Computed values

| crystal | symmetry | system | method | electron work function [eV] |
|---|---|---|---|---|
| rhombohedral In2Hg2S | R-3m | (10-14) slab | r²SCAN+rVV10 | 4.0 |
| orthorhombic IrTiZr | Pnma | (010) slab | r²SCAN | 4.0 |
| TaMnPt2 | P4/mmm | (103) surface | r²SCAN | 4.6 |
| tetragonal ZnPd7Sr2P3 | I-4m2 | (114) slab | r²SCAN | 3.9 |
| hexagonal SnNi3 | P6_3/mmc | (11-20) slab, spin-restricted | r²SCAN | 4.3 |
| tetragonal Sn2Co | I4/mcm | (100) slab | r²SCAN | 4.4 |
| orthorhombic CrHfSi | Pnma | (101) slab | r²SCAN | 3.9 |
| rhombohedral CuTi4N2 | R-3m | (10-14) slab | r²SCAN | 3.7 |
| rhombohedral Ag2Mg3 | R-3m | (10-17) slab | r²SCAN | 3.9 |
| orthorhombic Al2BaSi2 | Pnma | (100) slab | r²SCAN | 2.3 |
| TiGeSi | Cmcm | (130) surface | r²SCAN | 4.3 |
| monoclinic ScBiS2 | C2/c | (111) slab | r²SCAN+rVV10 | 4.4 |
| Pt5TlSi | P4/mmm | (113) surface | r²SCAN | 4.9 |
| orthorhombic Ni5Fe7 | Cmmm | (201) slab | r²SCAN | 4.9 |
| BaSnP | P4/nmm | (001) surface | r²SCAN | 2.9 |
| orthorhombic Sn4Sr3Sb | Cmc2_1 | (110) slab | r²SCAN+rVV10 | 3.4 |